First-principles data

Formula  Space group  System  Theory  Enthalpy relative to the bcc structure [meV/atom]
Al  Fm-3m  at 5 GPa  SevenNet-0 (machine-learned potential)  -52.96